Calculated properties

With PBE+U, we obtain for Ga2Ni2O7Sr [C2/c, no. 15] a formation energy per atom of -1.84 eV per atom.